non-crystalline HfO₂ with 6.7 surface OH groups per square nanometer, reaction O-H* + ZnEt2 → O-ZnEt* + C2H6 (ZnEt2 = diethylzinc) at a full inhibitor layer of (dimethylamino)trimethylsilane (bound by SiMe3(NMe2) + H* → SiC3H9* + C2H7N; 2.5 per nm²), cell footprint 1.19 nm² by ωB97M-V//r2SCAN+rVV10 (remark: not checked against measurements; one patch of a glass that a learned potential made) => TS energy relative to separated reactants -0.03 eV, surface reaction barrier starting from the adsorbed state 0.66 eV, increase in TS energy caused by the inhibitor, relative to the uninhibited surface, each at its best site 0.24 eV, energy change of reaction from isolated reactants to adsorbed products -1.93 eV, reaction energy including product desorption, relative to the separated reactants -1.67 eV
bare W(110), reaction Mo(CO)6 → Mo(CO)5* + CO* at a full inhibitor layer of trimethoxy(phenyl)silane (bound by SiPh(OMe)3 → SiC9H13O3* + ½ H2; 1.3 per nm²), less one molecule per cell,, 1.48 nm² cell, gas at 10 Pa by transition-state theory on rev-vdW-DF2//r2SCAN+rVV10 (remark: not checked against measurements; an upper limit; with estimated vibrations) => log10 of the reaction probability per surface collision at 250 °C 0.0
clean (0001) surface of ruthenium, reaction [C2H3O2]* + Ru(acac)3 → acac* + [C2H3O2]Ru(acac)2* (Ru(acac)3 = tris(acetylacetonato)ruthenium) at a full inhibitor layer of acetic acid (bound by AcOH → C2H3O2* + ½ H2; 7.6 per nm²), less one molecule per cell,, 1.57 nm² supercell, gas pressure 10 Pa by transition-state theory on rev-vdW-DF2//r2SCAN+rVV10 (remark: not checked against measurements; from a constrained structure, not a true saddle; its electronic state is in doubt; with estimated vibrations) => log10 of the rate constant from the adsorbed state in s⁻¹ at 250 °C -49.0
TiN (100), bare, reaction [C4H9S]* + LaCp3 → C5H5* + [C4H9S]La(C5H5)2 (LaCp3 = tris(cyclopentadienyl)lanthanum) at a full inhibitor layer of butanethiol (bound by BuSH → C4H9S* + ½ H2; 5.6 per nm²), less one molecule per cell,, 1.78 nm² supercell, gas pressure 10 Pa by transition-state theory on r2SCAN+rVV10 (remark: not checked against measurements; from a constrained structure, not a true saddle; in the adsorbed product the ligand only bridges to the surface; other bonds change too; the reference layer relaxed to a lower form; the top may be a constrained point on the way into the layer; with estimated vibrations) => log10 of the rate constant of the reverse reaction in s⁻¹ at 250 °C 10.5
non-crystalline Al₂O₃ with 7.2 surface OH groups per square nanometer, reaction O-H* + WCl5 → O-WCl4* + HCl at a full inhibitor layer of acetylacetone (enol) (bound by Hacac + OH* → C5H7O2* + H2O; 3.6 per nm²), less one molecule per cell,, 1.11 nm² supercell, gas pressure 10 Pa by transition-state theory on optB88-vdW//r2SCAN+rVV10 (remark: not checked against measurements; from a constrained structure, not a true saddle; one patch of a glass that a learned potential made; the slab has a lower form; the top may be a constrained point on the way into the layer; with estimated vibrations) => log10 of the reaction probability per surface collision at 400 °C -0.2
α-cristobalite SiO2(101) with 4.9 NH2 per nm², tetrakis(ethylmethylamido)hafnium adsorbed, 1.63 nm² cell by transition-state theory on ωB97M-V//r2SCAN+rVV10 (remark: not checked against measurements; the slab has a lower form; the surface is metastable, as it has a lower form) => log10 of the rate coefficient for molecular desorption in s⁻¹ at 150 °C 10.3, log10 of the rate coefficient for molecular desorption in s⁻¹ at 250 °C 12.5
clean (100) surface of copper, reaction [C4H9S]* + Ru(tmm)(CO)3 → [C4H9S]Ru(tmm)(CO)2* + CO (Ru(tmm)(CO)3 = tricarbonyl(trimethylenemethane)ruthenium) at a full inhibitor layer of butanethiol (bound by BuSH → C4H9S* + ½ H2; 5.9 per nm²), 1.01 nm² supercell, gas pressure 10 Pa by transition-state theory on r2SCAN+rVV10 (remark: not checked against measurements; from a constrained structure, not a true saddle; with estimated vibrations) => log10 of the frequency factor for reaction of the adsorbed molecule in s⁻¹ at 250 °C 12.8, log10 of the rate constant from the adsorbed state in s⁻¹ at 250 °C -48.4
amorphous Si₃N₄ film surface with NH₂ and NH site densities of 4.3 and 4.3 nm⁻², respectively, HfCl4 adsorbed on a full inhibitor layer of octylphosphonic acid (bound by OctPO3H2 + NH2* → PC8H18O3* + NH3; 4.3 per nm²), less one molecule per cell,, cell footprint 1.16 nm² by transition-state theory on ωB97M-V//r2SCAN+rVV10 (remark: not checked against measurements; one patch of a glass that a learned potential made; the reference layer relaxed to a lower form; the slab has a lower form; with estimated vibrations) => log10 of the rate coefficient for molecular desorption in s⁻¹ at 150 °C 12.8
clean (110) surface of molybdenum, bis(acetylacetonato)dicarbonylruthenium adsorbed, 1.54 nm² supercell, gas pressure 10 Pa by transition-state theory on rev-vdW-DF2//r2SCAN+rVV10 (remark: this method missed its lab check on desorption; the adsorbed molecule has a nearly broken bond) => log10 of the equilibrium fractional coverage by the intact molecule at 250 °C, ignoring reactions 0.0